Task: estimate the SCAN result for Pd₄Al₃Pb [R3] (remark: doubtful: it includes the strain energy of another functional's geometry).
Answer: formation energy -0.75 eV per atom

Q: What does PBE+U give for YNiFeO₄ [P-1]?
A: The formation energy is -2.37 eV per atom.

Q: What does RPBE give for CdS (cadmium monosulfide) [P6₃mc]?
A: The computed smallest direct gap is 1.161 eV.
Measurements on CdS (sphalerite, F-43m) find a band gap of 2.42 eV (298 K).

Q: What does optB88-vdW give for a two-dimensional (2D) nanosheet of WMoS₄?
A: The electron affinity is 4.42 eV.